unimolecular rate theory on PBE0-D3(BJ) predicts that gaseous Zr(N(CH3)2)3Cp (10 Pa in 100 Pa of N2) (remark: the same calculation in ωB97M-V missed its lab check on main-group rates) has a log₁₀ of the overall single-step unimolecular decomposition rate (s⁻¹) at 100 °C of -9.2, a log₁₀ of the overall single-step unimolecular decomposition rate (s⁻¹) at 200 °C of -3.2, a log₁₀ of the overall single-step unimolecular decomposition rate (s⁻¹) at 300 °C of 0.6, a log₁₀ of the overall single-step unimolecular decomposition rate (s⁻¹) at 400 °C of 3.2 and a temperature at which the overall one-step unimolecular dissociation rate reaches 0.01 s⁻¹ of 230 °C. unimolecular rate theory on ωB97M-V//PBE0-D3(BJ) predicts that gaseous HCHO (10 Pa in 100 Pa of N2) (remark: this method missed its lab check on main-group rates) has a log₁₀ of the overall single-step unimolecular decomposition rate (s⁻¹) at 100 °C of -37.4, a log₁₀ of the overall single-step unimolecular decomposition rate (s⁻¹) at 200 °C of -27.3, a log₁₀ of the overall single-step unimolecular decomposition rate (s⁻¹) at 300 °C of -20.6 and a log₁₀ of the overall single-step unimolecular decomposition rate (s⁻¹) at 400 °C of -16.0. unimolecular rate theory on r²SCAN-D4//PBE0-D3(BJ) predicts that gaseous Al(C2H5)F2 (10 Pa in 100 Pa of N2) (remark: the same calculation in ωB97M-V missed its lab check on main-group rates) has a log₁₀ of the overall single-step unimolecular decomposition rate (s⁻¹) at 100 °C of -8.6, a log₁₀ of the overall single-step unimolecular decomposition rate (s⁻¹) at 200 °C of -4.1, a log₁₀ of the overall single-step unimolecular decomposition rate (s⁻¹) at 300 °C of -1.2, a log₁₀ of the overall single-step unimolecular decomposition rate (s⁻¹) at 400 °C of 0.9 and a temperature at which the overall one-step unimolecular dissociation rate reaches 0.01 s⁻¹ of 270 °C. unimolecular rate theory on r²SCAN-D4//PBE0-D3(BJ) predicts that gaseous SiCl3N(C(CH3)(NCH(CH3)2))(CH(CH3)2) (10 Pa in 100 Pa of N2) (remark: the same calculation in ωB97M-V missed its lab check on main-group rates; faster routes may be missing) has a log₁₀ of the overall single-step unimolecular decomposition rate (s⁻¹) at 100 °C of -14.9, a log₁₀ of the overall single-step unimolecular decomposition rate (s⁻¹) at 200 °C of -8.9, a log₁₀ of the overall single-step unimolecular decomposition rate (s⁻¹) at 300 °C of -4.8, a log₁₀ of the overall single-step unimolecular decomposition rate (s⁻¹) at 400 °C of -1.3 and a temperature at which the overall one-step unimolecular dissociation rate reaches 0.01 s⁻¹ of 375 °C.